{"compound": "Si: the Si(001) surface with 1 As, 2 Cl and 2 H added, structure 2ea2e0", "method": "r²SCAN", "E − E_start [eV]": -0.97}
{"compound": "HfO2: polar orthorhombic HfO2 with 1 La and 2 O added, and 1 Hf removed, in charge state −1, structure c88095", "method": "r²SCAN", "E − E_start [eV]": -0.46}
{"compound": "TiN: the TiN(001) surface with 1 N, 1 Si and 1 Ti added, structure db3aab", "method": "r²SCAN", "E − E_start [eV]": -0.48}
{"compound": "Ge: germanium with 4 O and 1 Sn added, and 1 Ge removed, structure 14b71f", "method": "r²SCAN", "E − E_start [eV]": -1.89}